compound & symmetry & case & method & remark & result \\
\hline
intermetallic Hf₃Ru₄Al & R3̄m, No. 166 & neutral antisite Al on the Hf sublattice (Al_{Hf}) (14-fold site), 32 atoms per supercell & PBEsol & - & N(E) within ~0.4 eV of E_F 0.473 states/eV per atom \\
BeAl₆P₂As₅ & C2, No. 5 & near configuration & r2SCAN & doubtful: the cell, or its vacuum, may be too small for this result & pair binding energy (negative = bound) 0.048 eV \\
intermetallic Ba₆Au₂Al & Fmmm, No. 69 & (100) surface plane, slab thickness = 5.7 Å & LDA & - & N(E) within ~0.2 eV of E_F 1.172 states/eV per atom \\
1T-PtTe₂ & - & substitutional Sb on the Te site (Sb_{Te}), on 1 of 18 sublattice sites & r2SCAN & - & length of lattice vector a 4.053 Å; lattice parameter c 5.451 Å; mean dopant-site bond length (CN = 3) 2.699 Å; change in cell volume per atom -1.228 % \\
intermetallic Cu₂Al₃ & P3̄m1, No. 164 & - & vdW-DF-C09 & - & N(E) within ~0.4 eV of E_F 0.269 states/eV per atom \\
intermetallic HfZrBi & Pnma, No. 62 & substitutional Pb on the Bi site (Pb_{Bi}), on 1 of 8 sublattice sites & MS-B86bl & doubtful: it includes the strain energy of another functional's geometry & ΔE_sub 0.39 eV \\
TaNb5In2 & I4/mmm & - & r2SCAN & - & shear sound speed (polycrystalline) 2.584 km/s; Debye temperature from elastic constants 323.6 K \\
Mg5Zn & P-6m2 & - & PBEsol & - & N(E) within ~0.2 eV of E_F 0.398 states/eV per atom \\
intermetallic MnNi₅Al₂ & I4/mmm, No. 139 & - & PBEsol & - & magnetic moment per atom 0.51 μB/atom \\
Mn2Fe3Al3 & Immm & - & PBEsol & - & calculated band gap 0.00 eV \\
Ba₃CaRu₂O₉ (barium calcium ruthenium oxide) & P6₃/mmc, No. 194 & neutral antisite Ca on the Ba sublattice (Ca_{Ba}) (site 1 of 2), 30 atoms per supercell & HSE06 & not the ground state; doubtful: a missing or small moment may come from starting with too little spin, or none & calculated largest spacing between adjacent energy levels near the Fermi level 1.473 eV; calculated energy separation between the highest filled and lowest empty states 1.473 eV; total spin magnetic moment of the cell 8 Bohr magnetons; largest on-site spin moment 1.159 Bohr magnetons \\
Mg2CuInS4 & I-42m & Mn substituting for Cu, 1 in 4 & r2SCAN+rVV10 & doubtful: the moment doesn't fit the electron count, so bands are partly filled on this k-mesh & total spin magnetic moment of the cell 4.512 Bohr magnetons; largest on-site spin moment 4.203 Bohr magnetons \\
intermetallic ZrTaCoNi₃ & R3m, No. 160 & - & BEEF-vdW & - & enthalpy of mixing ΔH_mix from the F4̄3m end members ZrTaCo₄ and ZrTaNi₄ -3.278 meV per atom \\
Zr3TiSeTe7 & P3m1 & neutral Se-on-Te antisite (site 7 of 7), 36-atom cell & rVV10 & - & N(E) within ~0.4 eV of E_F 0.472 states/eV per atom \\
Cd₄HgS₄Te & Cm, No. 8 & - & r2SCAN+rVV10 & doubtful & harmonic mean of the directional hole effective masses 0.504 m0 \\
CSiO₄ & P2₁, No. 4 & neutral O-site vacancy (V_{O}) (site 2 of 4), 24 atoms per supercell & PBEsol+D3(BJ) & - & calculated largest spacing between adjacent energy levels near the Fermi level 5.602 eV; calculated energy separation between the highest filled and lowest empty states 5.602 eV \\